Calculated properties

| formula | symmetry | lab value | functional | remark | empirically estimated Vickers hardness [GPa] | speed of sound (longitudinal, polycrystalline) [km/s] | transverse sound velocity vt of the polycrystalline aggregate [km/s] | Debye temperature from elastic constants [K] |
|---|---|---|---|---|---|---|---|---|
| Ge3N4 | I-43d | Ge3N4 (γ, spinel, Fd-3m): Vickers hardness = 28 GPa | MACE-MPA-0 (machine-learned potential) | - | 13.60 | 7.381 | 4.042 | 589.6 |
| GeCSi₁₀ | No. 8 | - | DFT (PBE) | - | 10.32 | 8.302 | 5.027 | 623.1 |
| In4Sb3As | P-43m | - | DFT (PBE) | doubtful | 2.476 | 3.378 | 1.756 | 178.7 |
| In₃Al₃Sb₂PAs₃ | No. 157 | - | DFT (PBEsol) | - | 4.387 | 4.544 | 2.472 | 274.0 |